Computed values

## the gas-phase reaction Pd(iPrCp)2 → Pd(iPrCp) + iPrCp
ωB97M-V//PBE0-D3(BJ) results
remark: not checked against measurements; a ground state's spin is unsure
bond dissociation enthalpy at 298 K: 239.2 kJ/mol
Gibbs energy of reaction at 298 K and 1 bar: 175 kJ/mol
Gibbs energy of reaction at 500 K and 1 bar: 129 kJ/mol
Gibbs energy of reaction at 700 K and 1 bar: 84 kJ/mol

## gas-phase reaction AsI3 → AsI2 + I
PBE0-D3(BJ) results
bond dissociation enthalpy at 298 K: 183.2 kJ/mol
reaction entropy at 298 K and 1 bar: 138 J/(mol K)

## gas-phase reaction SnF2Cl2 → SnF2Cl + Cl
ωB97M(2)//PBE0-D3(BJ) results
bond dissociation enthalpy at 298 K: 352.2 kJ/mol

## gas-phase reaction SiH(NMe2)3 → SiH(NMe2)2 + NMe2
r2SCAN-D4//PBE0-D3(BJ) results
remark: not checked against measurements
bond dissociation enthalpy at 298 K: 365.3 kJ/mol

## gas-phase reaction Co(guan)2 → Co(guan) + guan, guan: N,N'-diisopropyl-2-dimethylamidoguanidinato
r2SCAN-D4//PBE0-D3(BJ) results
remark: not checked against measurements; a ground state's spin is unsure
bond dissociation enthalpy at 298 K: 394.7 kJ/mol

## gas-phase reaction GeH2(C2H4) → GeH2 + C2H4
PBE0-D3(BJ) results
remark: not checked against measurements
bond dissociation enthalpy at 298 K: 93.9 kJ/mol
reaction entropy at 298 K and 1 bar: 142 J/(mol K)

## gas-phase reaction GeMe2(OMe)2 → GeMe2(OMe) + OMe
PBE0-D3(BJ) results
remark: not checked against measurements
bond dissociation enthalpy at 298 K: 370.9 kJ/mol
reaction entropy at 298 K and 1 bar: 181 J/(mol K)

## gas-phase reaction WCl5(NEtMe) → WCl5 + NEtMe
PBE0-D3(BJ) results
remark: not checked against measurements; spin-orbit coupling is treated only roughly
bond dissociation enthalpy at 298 K: 198.4 kJ/mol
reaction entropy at 298 K and 1 bar: 199 J/(mol K)

## the gas-phase reaction MgCp2(AsH3) → MgCp2 + AsH3
CCSD(T)//PBE0-D3(BJ) results
remark: not checked against measurements; a ligand is only loosely held
bond dissociation enthalpy at 298 K: 8.3 kJ/mol

## gas-phase reaction NHBr2 → NBr2 + H
CCSD(T)//PBE0-D3(BJ) results
remark: not checked against measurements
bond dissociation enthalpy at 298 K: 347.2 kJ/mol

## gas-phase reaction ReBr(CO)5 → ReBr(CO)4 + CO
ωB97M-V//PBE0-D3(BJ) results
remark: not checked against measurements
bond dissociation enthalpy at 298 K: 126.4 kJ/mol
Gibbs energy of reaction at 298 K and 1 bar: 79 kJ/mol
Gibbs energy of reaction at 500 K and 1 bar: 45 kJ/mol
Gibbs energy of reaction at 700 K and 1 bar: 12 kJ/mol

## gas-phase reaction CF → C + F
r2SCAN-D4//PBE0-D3(BJ) results
bond dissociation enthalpy at 298 K: 556.9 kJ/mol